DFT results

Calculations on monolayer GaSe-type InTe on a polar monolayer of α-In2Se3-type Ga2Se3 (√3×√3 on 2×2 cells, rotated by 30°, the polar layer strained to fit, the polar layer's dipole away from GaSe-type InTe, which lies on its sixfold side) with rev-vdW-DF2 with spin-orbit coupling (remark: not checked against measurements) yield a valence band offset (GaSe-type InTe's edge minus the polar layer's) of 0.456 eV and a valence band edge of GaSe-type InTe relative to the vacuum below the polar layer of -4.466 eV.